Simulation summary

transition-state theory on HSE06-D3(BJ)//r²SCAN+rVV10 run on amorphous SiO₂ surface with an OH density of 4.1 nm⁻², reaction O-[C6H15Si]* + HfCp(NMe2)3 → O-Hf(C5H5)(NMe2)2* + [C6H15Si]NMe2 (HfCp(NMe2)3 = (cyclopentadienyl)tris(dimethylamido)hafnium) at a full inhibitor layer of butyl(dimethylamino)dimethylsilane (bound by SiMe2(nBu)(NMe2) + H* → SiC6H15* + C2H7N; 2.1 per nm²), less one molecule per cell,, 10 Pa gas pressure, 1.45 nm² cell (remark: not checked against measurements; from a constrained structure, not a true saddle; one patch of a glass that a learned potential made; the slab has a lower form; with estimated vibrations) finished: log10 of the rate constant of the reaction from the adsorbed state in s⁻¹ (250 °C) = -7.6
rev-vdW-DF2 run on reaction Ta((CH3)3CN)(N(CH3)2)3* → Ta((CH3)3CN)(CH3NCH2)(N(CH3)2)2* + H* on Al-terminated Al3Ta(110) precovered with 15.1 H per nm², supercell area of 1.86 nm² (remark: this method missed its lab check on clean surfaces' barriers) finished: activation barrier from the adsorbed reactant = 1.73 eV, energy of the transition state relative to the gas-phase reactant = 0.65 eV
r2SCAN meta-GGA run on diamond cubic Si (Fd3̄m), Cl substitutional (Cl_Si), μ_tot(q = +1) = 0 μB, μ_tot(q = 0) = 1 μB (remark: the spin is unsure; may be a broken-symmetry spin state; such values missed their lab check) finished: emission width at 0 K (hole capture at charge 0) = 0.07 eV
PBEsol on HSE06 geometries run on sinoite (N₂OSi₂), Al–vacancy complex (Al_Si–V_N), charge +1, spin 1/2, about C1 symmetry, nucleus: Si with 1 O at 1.59 Å and 2 N at 1.69 to 1.70 Å, with the most spin (remark: this charge is never the stable one; not fully relaxed) finished: net spin on the atom (in its Voronoi cell) = 0.322 electrons
r²SCAN+rVV10 run on shorted capacitor of monoclinic (P21/c) ZrO2 (001) between Ti-ended TiN(111) electrodes, 8 cation planes thick, clamped to the polar phase's lattice, twofold axis a along the polar phase's long axis, rock-salt TiN strained to fit the film, abrupt single-domain model, planes counted from an interface, mean of both sides (remark: not checked against measurements) finished: mean cation Bader charge in cation plane 1 = 2.01 e, mean cation Bader charge in cation plane 2 = 2.66 e, mean cation Bader charge in cation plane 3 = 2.67 e, mean cation Bader charge in cation plane 4 = 2.67 e
RPBE run on fcc Ir(111) / ~20 Å melt-quenched TaN / fcc Ir(111) junction, lowest-energy of 3 small models, layers bottom-up, close-packed directions parallel, leads aligned (remark: the same calculation in r2SCAN missed its lab check; a learned potential made the glass) finished: rigid work of separation (at the weakest rigid cut) = 3.13 J/m², relaxed work of separation (at the weakest rigid cut) = 2.90 J/m², rigid work of separation (between the lower Ir and the TaN) = 5.22 J/m², rigid work of separation (between the TaN and the upper Ir) = 5.31 J/m²
DFT-LDA run on Al-doped rutile TiO₂ with 2 Al replacing Ti and 1 O vacancy per 16 formula units, (101) layer lattice-matched by strain to IrO₂, lowest in energy of the arrangements tried, Cm space group (remark: not checked against measurements; the rutile cell can't hold a distortion that may lower it; functionals give different space groups; for one orientation of the dopants) finished: strain energy relative to the stress-free cell = 5.8 meV per formula unit, mean in-plane stress (positive if tensile) = -1.6 GPa, strain imposed on the film's plane through the basal lattice constant (positive if tensile) = -2.13 %, strain imposed on the film's plane through lattice constant c (positive if tensile) = 7.81 %
PBE0-D3(BJ)//ωB97X-D3(BJ) run on gas-phase DEA reaction RhOCl₂ + e⁻ → RhCl₂⁻ + O (remark: not checked against measurements) finished: thermochemical threshold energy at 0 K = 0.19 eV
LAK ΔSCF on r²SCAN geometries run on amorphous InGaZnO4 of low density (5.24 g/cm³), defect-free, quenched sample 5 (remark: such values missed their lab check; a learned potential made the glass) finished: change in the mean binding-energy difference O 1s less In 3d (relative to crystalline In2O3) = 0.01 eV, change in the mean binding-energy difference O 1s less Ga 2p (relative to crystalline β-Ga2O3) = -0.25 eV, change in the mean binding-energy difference O 1s less Zn 2p (relative to crystalline ZnO) = -0.37 eV
LAK on r²SCAN geometries run on amorphous Ga-Zn oxide (Ga:Zn = 2:1), O atom (neighbours Ga at 1.84 Å (which has 4 O), Zn at 1.96 Å (4 O), Zn at 2.05 Å (4 O); 5.2 Å from the defect) at an O vacancy (charge +1; the missing O was bonded to 3 Ga; nearest metals Ga at 1.5 Å, Ga at 2.2 Å, Ga at 2.6 Å, Zn at 3.3 Å and Ga at 3.3 Å) (remark: not checked against measurements; a learned potential made the glass; this form is never the stable one in HSE06) finished: isotropic ¹⁷O hyperfine coupling = -70.8 MHz, principal ¹⁷O hyperfine value (smallest in size) = -59.8 MHz, principal ¹⁷O hyperfine value (middle in size) = -60.0 MHz, principal ¹⁷O hyperfine value (largest in size) = -92.5 MHz
optB86b-vdW run on 4-layer stack of BN in Ab Ca Ac Ca stacking, registry given bottom first, anions in caps (remark: not checked against measurements) finished: valence band maximum relative to the vacuum above = -6.003 eV, conduction band minimum relative to the vacuum above = -1.718 eV
PBE0-D3(BJ) on r²SCAN+rVV10 geometries run on amorphous SiOₓ with x = 1.5 (modelled as Si44O66), reaction Si-Si + H2O → Si-OH + H-Si of one molecule with one Si-Si bond, at one 2.33 Å bond picked as typical, with the attacked Si bonded to 3 O and 1 Si, and the leaving Si to 1 O and 3 Si at angles of 104°, 108° and 114° to the bond (remark: the same calculation in r2SCAN+rVV10 missed its lab check on reaction energies; the glass is a bond-switching model) finished: reaction energy (from the free gas and the empty glass, negative if favourable) = -0.44 eV
DFT (PBEsol) run on cubic AlRu (Pm3̄m), [11̄0]-oriented step edge on the (110) face, stepped (2 2 1̄) surface, 6.0 Å terraces separated by unreconstructed monolayer-high steps, edge termination favored by PBEsol at the middle of the chemical potential range, least coordinated site Al with 7 neighbors, 0.5 Al atoms per period above the bulk-plus-terrace count finished: lowering of the step energy by relaxation (per period) = 84 meV, number of missing neighbours per period (within 3.09 Å, beyond the terraces') = 4, step period = 4.21 Å, step height = 2.11 Å
DFT-LDA run on perovskite polymorph of NdInO₃, space group Pnma, zero stress, pseudocubic axes with a ≤ b ≤ c (remark: the same calculation in PBEsol on the r2SCAN+rVV10 structure missed its lab check) finished: optical permittivity along a = 4.65, optical permittivity along b = 4.88, optical permittivity along c = 4.88
scalar-relativistic CCSD(T) run on two-atom system of uncharged Sr and Ta in free space, lowest state identified, atoms colliding head-on, vs. initial relative kinetic energy (remark: not checked against measurements; lacks spin-orbit coupling, which matters here) finished: distance of closest approach (at 10 eV) = 1.755 Å, distance of closest approach (at 30 eV) = 1.485 Å, distance of closest approach (at 100 eV) = 1.189 Å
RPBE run on O impurity at the Σ7 (321)[1̄11] symmetric tilt grain boundary of face-centered cubic Ir, area per solute atom of 0.83 nm² (remark: only its sign in r2SCAN was checked against measurements) finished: Rice-Wang change in the work of separation per solute atom (negative if embrittling) (solute at its most stable site on either fracture surface) = -3.25 eV
scalar-relativistic MP2 run on an isolated pair of neutral Cr and In atoms, lowest electronic state found, relative to the separate atoms (remark: not checked against measurements) finished: interaction energy (0.3 Å apart) = 7641.6 eV, interaction energy (0.35 Å apart) = 5143.6 eV, interaction energy (0.4 Å apart) = 3594.4 eV, interaction energy (0.45 Å apart) = 2596.4 eV, interaction energy (0.5 Å apart) = 1924.2 eV, interaction energy (0.6 Å apart) = 1047.2 eV
HSE06 on r²SCAN+rVV10 geometries run on (Y, Ta)-codoped t-HfO₂ (P42/nmc) with dopants on 3.12% and 3.12% of cation sites, respectively, zero stress, one Hf₃₀YTaO₆₄ special quasirandom structure (SQS) (remark: not checked against measurements) finished: theoretical band gap (counting any defect levels) = 5.7 eV
r²SCAN+rVV10 run on polar orthorhombic (Pca21) HfO₂ with Ba on 3.12% of the cation sites and compensating vacancies on 1.56% of the O sites, uniform cation-plane-crossing switching path through Pbcm (oxygen crosses), (001) film, ε_biax = +2%, one quasirandom Hf₃₁BaO₆₃ cell finished: volume per cation site (at the transition state) = 33.35 Å³, theoretical band gap (at the transition state) = 3.7 eV
r²SCAN+rVV10 run on monoclinic (P21/c) HfO2 with Mg on 3.12% of the cation sites and compensating vacancies on 1.56% of the O sites, clamped to the polar phase's (111) plane at -3% biaxial strain, in its own lowest orientation, one quasi-random Hf31MgO63 cell (remark: the monoclinic phase is strongly distorted) finished: volume per cation site = 33.67 Å³, mean in-plane stress (positive if tensile) = -5.8 GPa
r²SCAN+rVV10 run on polar orthorhombic (Pca21) HfO₂ with Sm on 12.5% of the cation sites and compensating vacancies on 3.12% of the O sites, zero stress, single Hf₂₈Sm₄O₆₂ SQS, homogeneous polarization switching via Pbcm, O ions crossing the cation planes (remark: this method missed its lab check; real films switch at far lower fields) finished: intrinsic coercive field from the path's steepest slope (forward) = 21.1 MV/cm, intrinsic coercive field from the path's steepest slope (backward) = 32.6 MV/cm
optB88-vdW//rev-vdW-DF2 run on *CH₃C(CH)CHC(CH₃)CH₂O + *O → *CH₃C(C)CHC(CH₃)CH₂O + *OH on Ru(101̄1) (remark: not checked against measurements) finished: reaction energy (each species adsorbed separately) = 0.11 eV
r2SCAN meta-GGA run on amorphous In-Ga-Zn-O (In:Ga:Zn = 3:2:1), Ga atom (bonded to 5 O; 3.74 Å from the defect) at interstitial H (charge -1; as a hydroxyl; nearest metals Zn at 2.5 Å, Ga at 2.5 Å, In at 2.7 Å, In at 2.8 Å and Ga at 3.0 Å) (remark: not checked against measurements; a learned potential made the glass; metals trap two of the electrons, and in HSE06 such forms are almost never as stable as charge +1; without the cell's charged background, about 0.2 eV higher per unit of positive charge; with the core hole its sign may differ) finished: initial-state Ga 1s binding-energy shift (relative to its element's mean in the defect-free film) = 0.16 eV, initial-state Ga 1s binding-energy shift (relative to the same atom without the defect) = -0.03 eV
r²SCAN+rVV10//rev-vdW-DF2 run on Mo3Al (Pm-3n), (211) surface, outer planes as cut: Mo2/Mo2/Al2Mo2/Mo2 at depths of 0.0/1.0/1.5/2.0 Å (remark: not checked against measurements) finished: surface energy (at mid-range chemical potentials) = 3.7 J/m2
B3LYP-D4/C-PCM run on the first transition state in the aqueous cleavage of the Si-N bond of Si(NHSiH3)2F-NHSiH3 (a cluster model of silicon nitride) by H2F3⁻, 3 further explicit waters, etchant at 1 mol/L, associative path; at this point: Si-F forms and H transfer finished: Si-N distance (bond to the leaving group) = 1.709 Å, magnitude of the imaginary frequency = 146 cm-1, Si-F distance (forming bond) = 2.504 Å, angle between the forming bond and the bond to the leaving group = 79 degrees
PBE0-D3(BJ)//ωB97X-D3(BJ) run on gas-phase dissociative ionization e⁻ + ZnCl2(NMe3) → ZnCl(NMe3) + Cl⁺ + 2 e⁻ (remark: not checked against measurements) finished: thermochemical threshold energy at 0 K = 17.59 eV
r2SCAN meta-GGA run on hexagonal AlN (P6₃mc), cleavage fracture along a (101̄0) sheet of H_i defects, WZ phase, H coverage of the plane 1.62 nm⁻² = 1 per 4 primitive surface cells, cell charge q = 0, interlayer distance at the cut 1.79 Å, both surfaces Al–N terminated (remark: not checked against measurements; may depend on the slab's thickness) finished: change in the relaxed work of separation per H atom (its segregation energy from the crystal to the new surface, negative if it embrittles) = -3.10 eV, relative change in the relaxed work of separation (from the pure crystal's) = -16.6 %, relaxed work of separation (both faces together) = 4.04 J/m²
r²SCAN on r²SCAN+rVV10 geometries run on hydrogenated amorphous silicon-carbon alloy (a-SiC:H) with 42 at.% H (model composition Si₄₀C₄₄H₆₀), reaction Si-Si + H2O → Si-OH + H-Si of one molecule with one Si-Si bond, local environment of one typical 2.31 Å bond: 1 H, 2 C and 1 Si around the attacked Si, 2 C and 2 Si around the departing Si, with angles of 103°, 113° and 114° to the bond at the latter (remark: the same calculation in r2SCAN+rVV10 missed its lab check on reaction energies; the glass is a bond-switching model) finished: reaction energy (from the free gas and the empty glass, negative if favourable) = 0.48 eV
r2SCAN meta-GGA run on amorphous In-Ga-Zn oxide (In:Ga:Zn = 1:2:1), O atom (bonded to 3 Ga; 2.36 Å from the defect) at an O vacancy holding two H (charge +2; as one H on metal and a hydroxyl; the missing O was bonded to 2 In, 1 Ga and 1 Zn; nearest metals Zn at 2.0 Å, Ga at 2.1 Å, In at 2.5 Å, In at 2.9 Å and Ga at 3.2 Å) (remark: not checked against measurements; a learned potential made the glass; without the cell's charged background, about 0.2 eV higher per unit of positive charge; with the core hole its sign may differ) finished: initial-state O 1s binding-energy shift (relative to its element's mean in the defect-free film) = 0.77 eV, initial-state O 1s binding-energy shift (relative to the same atom without the defect) = 0.10 eV
r2SCAN meta-GGA run on Ti₃AlC(001)/monoclinic HfO₂(001)/Ti₃AlC(001), Ti atom (bonded to 1 O at 1.94 Å, 1 C at 2.09 Å and 4 Al at 2.75 to 3.05 Å; in the electrode's outer plane) in a stack (remark: one small model of the interface; the stack's own moments are left out) finished: Bader charge of Ti (ground state) = 1.19 e
ωB97X-D3(BJ) run on the gas-phase ligand exchange IrF6 + TiCl4 → IrClF5 + TiCl3F finished: reaction entropy at 298 K and 1 bar = 28.0 J/(mol K), zero-point contribution to the reaction enthalpy = -0.9 kJ/mol
HSE06 hybrid DFT run on 4H-CSi, Se atom occupying a C lattice site (Se_C), C_h site, net magnetic moment 0 μB when the charge is +2 and 1 μB when it is +1 finished: transition level above valence band (+2/+1) = 2.51 eV, transition level below conduction band (+2/+1) = 0.63 eV